Calculated properties

hydroxylated monoclinic ZrO2(-111) surface (4.5 bridging OH/nm²), Zr atom (in C5H5Zr; bonded to 5 C, and to 3 O of the surface) of the adsorbed product of the step O-H* + (O)2Zr(C5H5)(NMe2)* → (O)3Zr(C5H5)* + HNMe2 (earlier: ZrCp(NMe2)3 binds at O-H and loses NMe2 as HNMe2, then the grafted group loses NMe2 as HNMe2 to another O-H), θ = 0.75 nm⁻²
functional: r²SCAN ΔSCF on r²SCAN+rVV10 geometries
remark: not checked against measurements; the product may have lower forms; less sure for a transition metal in a compound
core-level Zr 3d5/2 binding-energy shift (relative to Zr bonded to 3 N and 5 C in gaseous ZrCp(NMe2)3): 0.41 eV
initial-state part of the Zr 3d5/2 shift (relative to Zr bonded to 3 N and 5 C in gaseous ZrCp(NMe2)3): 1.06 eV
final-state (screening) part of the Zr 3d5/2 shift (relative to Zr bonded to 3 N and 5 C in gaseous ZrCp(NMe2)3): -0.65 eV